DFT results

| crystal | symmetry | theory | energy of mixing from NaBr and LiBr in the Fm-3m structure [meV/atom] |
|---|---|---|---|
| NaLiBr2 | P4/mmm | PET-OMAD-S (machine-learned potential) | 31.65 |